Computed values

crystal, space group, system, functional, net magnetization [μB per atom]
Mn2PCl, Cm, -, HSE, 0.00
Sr2RuNbO6, C2/m, -, GGA-PBEsol, 0.10
trigonal RbNiRe2O8, No. 147, -, PBE+U, 0.08
monoclinic Fe7Rh4Ni3, No. 6, at the lattice parameters of Fe7Co4Ni3, RPBE, 1.33
orthorhombic Mn2PbO4, No. 40, -, r²SCAN, 1.14
tetragonal CsLaMnO4, No. 129, -, r²SCAN, 0.43
trigonal Fe3Co2Ni, No. 164, (0001) in-plane biaxial strain of +2.25%, GGA-PBE, 2.06
tetragonal Ti8Mn2NiCu, No. 123, -, GGA-PBE, 0.00
tetragonal NaKMnF4, No. 107, -, HSE, 0.71
tetragonal Cr2MnF12, No. 122, -, r²SCAN, 0.47
rhombohedral ScYTi2O6, No. 155, pressurized to 4.5 GPa, DFT-LDA, 0.12
tetragonal La2MnAlO6, No. 123, pressurized to 8 GPa, GGA-PBEsol, 0.34